Computed values

* YLaNa2Se4 (P2/m, #10), Sb_Se center (next to 1 La, 3 Na and 2 Y), sublattice concentration 1/16: r2SCAN+D3(BJ) M_tot per cell 1 μ_B, largest on-site spin moment 0.480 μ_B